1. α-cristobalite SiO2(101) with 4.9 single silanols per nm², reaction O-Ta(NMe2)4* + H2 → O-TaH(NMe2)3* + HNMe2 (co-reactant's ligand exchange; following O-H* + Ta(NMe2)5 → O-Ta(NMe2)4* + HNMe2; the grafted Ta is bonded to one O of the surface), 1.63 nm² cell: rev-vdW-DF2//r2SCAN+rVV10 (remark: r2SCAN+rVV10 missed its lab check on barriers) E_act (adsorbed reactants → TS) 0.96 eV, energy of the activated complex with the isolated reactants taken as zero 0.90 eV, reverse energy barrier from the product state before desorption 1.02 eV, overall energy barrier including desorption (largest rise from any state to a subsequent one) 1.00 eV